First-principles data

1. ZrO₂:Ho (Pca2₁, 6.25% cation-site substitution, 1.56% of O sites vacant for charge balance), stress-free, one quasi-random Zr30Ho2O63 cell, uniform polarization reversal with oxygen crossing the cation planes, through Pbcm: PBEsol (remark: not checked against measurements) polarisation switching barrier 135.9 meV per formula unit, E_reversed − E_initial (dopants fixed in place) 2.4 meV per formula unit, spontaneous polarization P_s (half the switched charge along c) 66.3 μC/cm2
2. wurtzite AlN co-doped with Ca (8.33% of cation sites) and Zr (8.33% of cation sites), (0001) film at -2% biaxial strain, one quasi-random Al40Ca4Zr4N48 cell, lowest unconstrained path found for polarization reversal in 48 formula units: HSE06 on r²SCAN+rVV10 geometries (remark: not checked against measurements) polarisation switching barrier 75.2 meV per formula unit
3. polar o-HfO₂ co-doped on the cation sublattice with Y (3.12%) and P (3.12%), stress-free, one quasi-random Hf30YPO64 cell, uniform polarization reversal with oxygen crossing the cation planes, through Pbcm: PBEsol (remark: not checked against measurements) polarisation switching barrier 171.4 meV per formula unit, E_reversed − E_initial (dopants fixed in place) 3.2 meV per formula unit, spontaneous polarization P_s (half the switched charge along c) 74.0 μC/cm2
4. wurtzite GaN co-doped with Zn (37.5% of cation sites) and W (12.5% of cation sites), stress-free, one quasi-random Ga24Zn18W6N48 cell, lowest unconstrained path found for polarization reversal in 48 formula units: LDA (remark: not checked against measurements; a structure has almost no gap, so the k-mesh may be too coarse) polarisation switching barrier 76.9 meV per formula unit
5. wurtzite AlN co-doped with Mg (8.33% of cation sites) and Si (8.33% of cation sites), (0001) film at -2% biaxial strain, one quasi-random Al40Mg4Si4N48 cell, uniform polarization reversal through the layered hexagonal structure: PBEsol (remark: not checked against measurements) polarisation switching barrier 541.1 meV per formula unit, E_reversed − E_initial (dopants fixed in place) 1.9 meV per formula unit, spontaneous polarization P_s (half the switched charge along c) 144.0 μC/cm2
6. wurtzite AlN co-doped with Mg (16.7% of cation sites) and Zr (16.7% of cation sites), (0001) film at +3% biaxial strain, one quasi-random Al32Mg8Zr8N48 cell, lowest unconstrained path found for polarization reversal in 48 formula units: r2SCAN (remark: not checked against measurements) polarisation switching barrier 44.5 meV per formula unit
7. HfO₂:Gd (Pca2₁, 6.25% cation-site substitution, 1.56% of O sites vacant for charge balance), (001) film at 0% biaxial strain, one quasi-random Hf30Gd2O63 cell, lowest unconstrained path found for polarization reversal in 32 formula units: PBEsol (remark: not checked against measurements; the path passes a structure below both polar states) polarisation switching barrier 31.2 meV per formula unit
8. wz-ZnO with a cation-site Ca concentration of 25%, (0001) film at +2% biaxial strain, one quasi-random Zn36Ca12O48 cell, uniform polarization reversal through the layered hexagonal structure: PBEsol (remark: not checked against measurements) polarisation switching barrier 99.4 meV per formula unit, E_reversed − E_initial (dopants fixed in place) 3.9 meV per formula unit, spontaneous polarization P_s (half the switched charge along c) 61.5 μC/cm2